[r2SCAN meta-GGA] hexagonal Ta4Ga2C3 (space group P63/mmc): volume = 13.6 Å³ per atom
[r2SCAN meta-GGA] tetragonal TiSn3 (space group P42/mnm), (111) surface (remark: on (111), with the saddle 0.26 eV below the gas): barrier to splitting gaseous NH3 in r2SCAN = 0.00 eV
[r2SCAN+U (on a learned potential's structures, which DFT didn't relax again where its forces were small, with any size correction from that potential's own relaxations)] K2V3O8 fresnoite, ion: Cu, by: interstitial, directions: 1: migration barrier for interstitial Cu along the easiest path = 0.86 eV
[r2SCAN meta-GGA] orthorhombic ZrIrAu (space group Cmcm), (010) surface: work function = 4.81 eV